SrAuSn3 intermetallic [I4mm]
functional: DFT (r2SCAN)
nearest neighbours (Au–Sn): 2.68 Å
nearest neighbours (Sr–Sn): 3.70 Å

Ca2FePtO6 [C2/m]
functional: r2SCAN+U
nearest neighbours (Fe–O): 1.98 Å
nearest neighbours (Pt–O): 1.98 Å
nearest neighbours (Ca–O): 2.30 Å

IrTe6Cl3 [R-3c]
functional: r2SCAN+rVV10
nearest neighbours (Ir–Te): 2.67 Å
nearest neighbours (Te–Cl): 2.81 Å

Cs3RbAu2Bi2 intermetallic [Pm]
functional: r2SCAN+rVV10
nearest neighbours (Au–Bi): 2.73 Å
nearest neighbours (Rb–Au): 3.58 Å
nearest neighbours (Cs–Au): 3.64 Å

AuBrS3 [P1]
functional: r2SCAN+rVV10
nearest neighbours (S–S): 2.00 Å
nearest neighbours (Au–S): 2.26 Å
nearest neighbours (Au–Br): 2.42 Å

Hf2V3Co intermetallic [R-3m]
functional: DFT (r2SCAN)
nearest neighbours (V–Co): 2.53 Å
nearest neighbours (Hf–V): 2.96 Å

K3PrDy2O6 [C2/m]
functional: DFT (r2SCAN)
nearest neighbours (Dy–O): 2.31 Å
nearest neighbours (Pr–O): 2.42 Å
nearest neighbours (K–O): 2.74 Å

PdPtSe4 [C2/m]
functional: r2SCAN+rVV10
nearest neighbours (Pt–Se): 2.51 Å
nearest neighbours (Pd–Se): 2.52 Å

HfPdGe [P21/m]
functional: DFT (r2SCAN)
nearest neighbours (Pd–Ge): 2.50 Å
nearest neighbours (Hf–Ge): 2.74 Å

BaMnCl4 (barium manganese chloride) [I41/amd]
functional: r2SCAN+U+rVV10
nearest neighbours (Mn–Cl): 2.36 Å
nearest neighbours (Ba–Cl): 3.10 Å

C4H12CuN10O2 [P21/c]
functional: r2SCAN+rVV10
nearest neighbours (O–H): 0.98 Å
nearest neighbours (N–H): 1.02 Å
nearest neighbours (C–H): 1.09 Å
nearest neighbours (N–N): 1.31 Å
nearest neighbours (C–N): 1.33 Å
nearest neighbours (Cu–N): 2.01 Å

Au9InSn2 intermetallic [P-1]
functional: DFT (r2SCAN)
nearest neighbours (Au–Sn): 2.76 Å
nearest neighbours (Au–In): 2.79 Å
nearest neighbours (Au–Au): 2.82 Å

Mg14HfZn intermetallic [P-6m2]
functional: DFT (r2SCAN)
nearest neighbours (Mg–Zn): 3.04 Å
nearest neighbours (Mg–Mg): 3.06 Å
nearest neighbours (Mg–Hf): 3.11 Å

CuTa4Se8 (copper tantalum selenide) [P63/mmc]
functional: DFT (r2SCAN)
nearest neighbours (Ta–Se): 2.57 Å
nearest neighbours (Cu–Se): 2.59 Å

Ag3InGa2 [Pmmn]
functional: DFT (r2SCAN)
nearest neighbours (Ag–Ga): 2.74 Å
nearest neighbours (Ag–In): 2.78 Å

Sr6PtAu2 intermetallic [Pnnm]
functional: DFT (r2SCAN)
nearest neighbours (Sr–Pt): 3.00 Å
nearest neighbours (Sr–Au): 3.12 Å